PBE0-D3(BJ)/SMD//B3LYP-D4 predicts that the wet-etch reaction in which HF in water breaks the Si-Si bond of silicon modeled as a SiH2(SiH3)-SiH3 cluster (6 additional explicit water molecules, 1 M etchant, associative mechanism) (remark: this method missed its lab check; the change with temperature is unreliable) has a lg(k/s⁻¹) per bond from Eyring theory at 80 °C and c(etchant) = 1 mol/L of -4.9.
ωB97M-V//r2SCAN+rVV10 predicts that the reaction Sc* + CH3OH(g) → Sc(OCH3)* + H* (on O) at a top Sc atom (originally bonded to 5 O) on clean Sc2O3(111), bixbyite (D5_3) structure (1.67 nm² slab cell) (remark: not checked against measurements) has a reaction energy of ligand uptake of -2.04 eV.
r²SCAN gives sodium at an interstitial site (Na_i) in elemental silicon-I (charge +1, Td symmetry, atom: the defect's Na, with 10 Si as neighbours) (remark: may depend on the cell's size and k-points) a single-atom spring constant k_max along the stiffest direction with all other atoms clamped of 8.78 eV/Å², an on-site force constant along the intermediate principal axis (all other atoms fixed) of 8.77 eV/Å² and a smallest eigenvalue of the on-site force-constant matrix with all other atoms held fixed of 8.73 eV/Å².
r2SCAN+rVV10 gives adsorbed S atom (S_ad) on free-standing monolayer 1T-PtSe2 a stable charge state at midgap Fermi level of 0.00 e.
PBEsol ΔSCF on HSE06 geometries predicts that a Si atom (bonded to 1 H at 1.76 Å and 3 C at 1.83 to 1.87 Å; bonded to the added H; 6.1 Å into the 4H-SiC from the interface at the Si face (0001) of 4H-SiC) at interstitial H (charge +1; 4.6 Å into the 4H-SiC from the interface at the Si face (0001) of 4H-SiC) in a stack of Al2O3-covered 4H-SiC(0001) (remark: atoms' shifts narrowly missed their lab check; one small model of the interface; the frozen core made Si's shifts 12% too large in test molecules) has a Si 2p core-level shift relative to the same atom in the defect-free structure of 1.03 eV, an initial-state term of ΔE_B(Si 2p) relative to the same atom in the defect-free model of 1.09 eV and a final-state (screening) contribution to the Si 2p binding energy shift relative to the same atom in the defect-free structure of -0.06 eV.
r²SCAN predicts that Zn on Si's site in 3C-SiC in F-43m (net spin 2 μB at charge 0 and 1 μB at charge -1) (remark: such values missed their lab check) has an effective vibrational energy ħΩ of the charge 0 state along the 0/-1 configuration coordinate of 38 meV, an energy released on relaxing charge state -1 from the equilibrium geometry of charge state 0 to its own of 0.23 eV, a Huang–Rhys factor on the q = -1 potential energy surface, starting from the q = 0 structure of 4.2 and an effective vibrational energy ħΩ of the charge -1 state along the 0/-1 configuration coordinate of 42 meV.
HSE06-D3(BJ)//r2SCAN+rVV10 with a CCSD(T) cluster correction gives the reaction O-AlMe2* + H2O2 → O-AlMe(OOH)* + CH4 (co-reactant's ligand exchange; following O-H* + AlMe3 → O-AlMe2* + CH4; the grafted Al is bonded to one O and one OH of the surface) on α-cristobalite SiO2(101) surface with 4.9 single silanol groups/nm² (A_cell = 1.63 nm²) (remark: not checked against measurements; includes a rearrangement after desorption) a desorption energy of the gaseous byproduct of -0.21 eV.
DD-r2SCAN gives a substitutional nitrogen impurity at the oxygen site complexed with a substitutional copper impurity at the zinc site (N_O–Cu_Zn) in wurtzite zinc monoxide in P63mc (global-minimum configuration found for each charge state) (remark: not checked against measurements) a relaxation volume ΔV_rel of the -1 charge state, Fermi energy at the valence band edge of 0.4 Å³, a relaxation volume ΔV_rel of the -1 charge state, Fermi energy at the conduction band edge of -2.1 Å³, a ∂E^f/∂ε_biax, (001) plane, tensile ε > 0, q = -1, E_F = VBM of -20 meV/% and a slope of defect formation energy vs. tensile strain, uniaxial stress along [100], charge -1, Fermi level at the valence band edge of -5 meV/%.